Simulation summary

With r2SCAN+rVV10, we obtain for magnesium germanium nitride (space group I-42d) a mean atomic volume of 12 A^3/atom.